First-principles data

An O atom (bonded to 3 In and 1 Zn; 2.86 Å from the defect) at interstitial H (charge -1; as H on metal; nearest metals Zn at 1.8 Å, In at 1.8 Å, Zn at 3.0 Å, Ga at 3.0 Å and In at 3.0 Å) in In-Ga-Zn oxide (amorphous, 2:1:2 metal atomic ratio) was studied in r²SCAN (remark: not checked against measurements; a learned potential made the glass; usually not the lowest form at this charge; includes a lasting rearrangement of the glass; without the cell's charged background, about 0.2 eV higher per unit of positive charge; with the core hole its sign may differ), where its initial-state chemical shift of the O 1s binding energy from its mean in the defect-free film equals 0.21 eV and its O 1s binding energy shift in the initial-state approximation, relative to the same atom without the defect equals -0.14 eV. Within r2SCAN+rVV10, the reaction Mg-O-H* + Hf(NMe2)4 → Mg-O-Hf(NMe2)3* + HNMe2 (next cycle's ligand exchange; following O-H* + MgCp2 → O-Mg(C5H5)* + CpH and then O-Mg(C5H5)* + H2O → O-Mg(OH)* + CpH; the grafted Mg is bonded to two O and one OH of the surface) on low-cristobalite SiO2(101) with 4.9 single silanol groups per square nanometre (1.63 nm² surface cell) (remark: not checked against measurements; other bonds change too; the reference surface relaxed to a lower form) is found to have an adsorption energy before reaction, E(adsorbed) − E(separated) of -1.91 eV. Within rev-vdW-DF2, the band of the rock of CH3 bonded to O (6 modes per cell) at the reacting site after the step O-H* + Hf(OMe)4 → O-Hf(OMe)3* + MeOH on hydroxylated α-Al2O3(0001), with 15.3 bridging OH per nm² (1.4 nm² cell) (remark: such values missed their lab check in r2SCAN+rVV10; the product may have lower forms) is found to have an intensity-weighted band center in the harmonic approximation of 1141 cm-1. CHC on Si-terminated t-MoSi2(112) (surface cell area 1.24 nm²) was studied in rev-vdW-DF2 (remark: the surface itself rearranges), where its work function at a coverage of 5.6 per nm² equals 4.47 eV, its mean Bader partial charge summed over each adsorbate, at 5.6 adsorbates per square nanometer equals -2.27 e, its work function at a coverage of 7.3 per nm² equals 4.19 eV, its mean Bader partial charge summed over each adsorbate, at 7.3 adsorbates per square nanometer equals -2.36 e, its work function at a coverage of 8.1 per nm² equals 4.12 eV and its mean Bader partial charge summed over each adsorbate, at 8.1 adsorbates per square nanometer equals -2.42 e. Within ωB97M-V//ωB97X-D3(BJ), the TeH⁺ + NCO dissociation channel of isolated TeH(NCO)⁺ (remark: not checked against measurements) is found to have a dissociation energy at 0 K of 2.69 eV. A surface Si atom (bonded to 4 Co and 2 Si, and to Zr of the adsorbate; 1.5 Å below the adsorbate-free surface's top heavy atom) beside reacted ZrCl4 (split into Cl3Zr (on Co and Si) and Cl (on Co and Si)) on CoSi2(111) (bare, Si-Co-Si termination) (surface concentration Γ = 0.91 nm⁻²) was studied in r2SCAN ΔSCF on r2SCAN+rVV10 geometries (remark: its lab check passed, but had no case like this; other products may be lower), where its Si 2p3/2 binding energy (referenced to the Fermi level, calibrated to one measured line) equals 99.34 eV, its silicon 2p3/2 core-electron binding energy shift (ΔCEBE) from the same level in the substrate equals -0.05 eV, its initial-state contribution to the Si 2p3/2 core-level shift relative to the substrate peak equals 0.02 eV and its final-state relaxation term in BE(Si 2p3/2) − BE(substrate Si 2p3/2) equals -0.07 eV. the 180° wall between polar domains on the (11-20) plane of wurtzite Al0.750Gd0.250N (armchair IDB, one random alloy configuration, 240 sites) was studied in r2SCAN+rVV10, where its single-domain lattice parameter a equals 3.286 Å and its unit-cell edge c of a single domain equals 5.185 Å. Within r2SCAN+rVV10, wurtzite GaN with Er on 16.7% of the cation sites (stress-free, one quasi-random Ga40Er8N48 cell, single domain) (remark: not checked against measurements) is found to have an e33 of 1.30 C/m2, an e31 of -0.55 C/m2, an e15 of -0.33 C/m2 and an effective piezoelectric stress coefficient e31,f of a clamped film of -1.07 C/m2.